First-principles data

lanthanum iron cobalt silicide (LaFeCoSi2) [I-4m2] was studied in DFT-r2SCAN, where its number of electrons in occupied 3d states per Co atom equals 7.9, its occupied Co 3d band centre relative to EF equals -2.12 eV, its number of electrons in occupied 3p states per Si atom equals 3.0 and its occupied Si 3p band centre relative to EF equals -3.19 eV.